Formula, Symmetry, Case, Functional, Result
monoclinic Ir4Ni4Ge3Si5, "Pm, No. 6", applied [100]–[001] shear of +3.6%, DFT (r2SCAN), computed bandgap energy 0.00 eV
trigonal Al2AsP, "P3m1, No. 156", (10-10) plane strained biaxially by -1.5%, SevenNet-0 (machine-learned potential), E(ε) − E(0) 4.283 meV per atom; mean in-plane stress (negative in compression) -2.064 GPa